First-principles data

When AuMg4Pd3 (space group R-3m) is calculated with EAM (force field), the V/N is 18.2 A^3/atom.